{"formula": "barium erbium copper oxide (BaEr2CuO5)", "sg": "Immm", "xc": "GGA-PBEsol", "remark": "doubtful: a reported test of magnetic order or of stability may not show what is said of it", "net magnetization [Bohr magnetons per atom]": 0.67}
{"formula": "Re2V2Se5Te3", "sg": "P3m1", "xc": "TM", "remark": "doubtful", "net magnetization [Bohr magnetons per atom]": 0.20}
{"formula": "manganese gallium germanide (Mn5Ga2Ge)", "sg": "I-4m2", "case": "+2% biaxial strain in the (001) plane, other dimensions held", "xc": "HSE06 hybrid DFT", "remark": "not the ground state", "net magnetization [Bohr magnetons per atom]": 0.00}
{"formula": "zirconium niobium vanadium nitride (ZrNb2VN4)", "sg": "P2/m", "case": "spins ferromagnetic", "xc": "HSE06 hybrid DFT", "net magnetization [Bohr magnetons per atom]": 0.14}
{"formula": "Sr-Ir-Co-Pt compound Sr8Ir4CoPt3", "sg": "R3m", "xc": "DFT-LDA", "net magnetization [Bohr magnetons per atom]": 0.12}
{"formula": "Mo-Mn-Ni compound MoMnNi6", "sg": "P-6m2", "xc": "r2SCAN+rVV10", "net magnetization [Bohr magnetons per atom]": 0.65}
{"formula": "Zn-Ni compound ZnNi5", "sg": "Cmmm", "xc": "optB86b-vdW", "net magnetization [Bohr magnetons per atom]": 0.31}
{"formula": "La-Ce-In compound LaCe2In2", "sg": "Imm2", "case": "+1.6% uniaxial strain along [100], other dimensions held", "xc": "r2SCAN meta-GGA", "net magnetization [Bohr magnetons per atom]": 0.40}